{"formula": "hexagonal cobalt metal", "sg": "P63/mmc, no. 194", "case": "O atoms dispersed at random in the lattice interstices, 6.2 per 100 lattice sites, begun with parallel moments", "xc": "PBEsol", "mean absolute value of the on-site magnetic moments mi [μB]": 1.52, "maximum absolute atomic magnetic moment [μB]": 1.74}